DFT results

Ga3Al3P2As4 (P3m1), neutral P vacancy (next to 1 Al and 3 Ga), 36-atom cell by DFT (PBEsol) (remark: doubtful: the moment doesn't fit the electron count, so bands are partly filled on this k-mesh) => net spin magnetisation per cell 0.502 μ_B, largest single-site spin moment (m_max) 0.051 μ_B